{"compound": "SiSn", "space_group": "F-43m", "system": "-1% uniaxial strain along [111]", "method": "revPBE", "remark": "doubtful: the gap is so narrow that the bands may be inverted", "average electron effective mass [m₀]": 0.02}
{"compound": "tetragonal Ca2TiSnO6", "space_group": "P4/mmm, no. 123", "method": "DFT-PBE", "remark": "doubtful", "average electron effective mass [m₀]": 0.67}
{"compound": "rhombohedral PbHgS2", "space_group": "R3m, no. 160", "method": "DFT (LDA)", "remark": "doubtful", "average electron effective mass [m₀]": 0.12}
{"compound": "MgMnSeTe", "space_group": "Pmm2", "method": "DFT-PBEsol", "remark": "not the ground state", "average electron effective mass [m₀]": 1.40}
{"compound": "monoclinic AsAl2BN4", "space_group": "Cm, no. 8", "system": "at p = 2 GPa", "method": "DFT-PBEsol", "average electron effective mass [m₀]": 1.04}
{"compound": "monoclinic YScGaN3", "space_group": "C2/m, no. 12", "system": "constrained to the YScAlN3 lattice", "method": "DFT-r2SCAN", "average electron effective mass [m₀]": 0.37}
{"compound": "monoclinic Sc3SbSe3Te3", "space_group": "Cm, no. 8", "method": "DFT-PBEsol", "remark": "doubtful", "average electron effective mass [m₀]": 0.83}
{"compound": "rhombohedral ScGaAl2O6", "space_group": "R3, no. 146", "system": "+3.6% biaxial strain in (10-10), no Poisson relaxation", "method": "DFT (LDA)", "average electron effective mass [m₀]": 0.41}